First-principles data

* Ti3GaC (Cmcm): MS-PBEl calculated band gap 0.00 eV
* SnGe8Pb3 (Pmm2), at 1 GPa: DFT-HSE06 calculated band gap 0.00 eV
* orthorhombic NiGe (Pnma), -1% biaxial strain in the (001) plane: DFT-HSE06 calculated band gap 0.00 eV
* cubic intermetallic TaNiCu4 (F-43m, no. 216): DFT-PBEsol calculated band gap 0.00 eV